First-principles data

r2SCAN meta-GGA predicts that the (010) surface of Cd3Zn2Se2Te3 [Imm2] (8.7 Å film) has an ionization potential of 5.42 eV.
DFT (PBEsol) gives Pb$_{4}$SnS$_{2}$Se$_{3}$(010) surface [Cm] (t$_{film}$ = 6.4 Å) a calculated smallest valence-to-conduction band gap at the same k-point of 0.541 eV.
r2SCAN meta-GGA predicts that the neutral point defect As$_\text{Mn}$ in MnRhAs [P6$_{3}$mc] (36-atom simulation cell) has a density of states within about 0.4 eV of the Fermi energy of 0.408 states/eV per atom, a spin polarization near E$_{F}$ of 8.63 %, a net spin magnetic moment per cell of 40.72 μB and a largest atomic spin magnetic moment of 4.055 μB.
DFT (PBEsol) predicts that the neutral point defect Va$_\text{Co}$ in Ru$_{2}$CoNi$_{2}$Al$_{3}$ [R3m] (32-atom simulation cell) has a density of states within about 0.4 eV of the Fermi energy of 0.683 states/eV per atom, a spin polarization near E$_{F}$ of -31.75 %, a net spin magnetic moment per cell of 8.329 μB and a largest atomic spin magnetic moment of 1.756 μB.
HSE06 hybrid DFT predicts that CsCdInP$_{2}$ [C2/m] has a length of lattice vector a of 14.06 Å, a cell parameter along the b axis of 4.355 Å, a c of 10.26 Å, a ρ of 4.517 g/cc, an average nearest-neighbor distance ⟨d$_{NN}$⟩ of 2.794 Å and a β (conventional cell) of 98.99 °.
r2SCAN+rVV10 predicts that NiAgCu2 [R3m] (remark: doubtful) has a largest atomic spin magnetic moment of 0.403 μB.
vdW-DF3-opt2 gives Ti$_{6}$In$_{2}$O [P$\bar{3}$m1] a density of states within about 0.2 eV of the Fermi energy of 1.111 states/eV per atom.
DFT-LDA gives the point defect Ir$_\text{Co}$ in TaCoAl$_{5}$ [P4/mmm] (1 of 4 replaced) (remark: doubtful: it includes the strain energy of another functional's geometry) a substitution energy of -0.49 eV.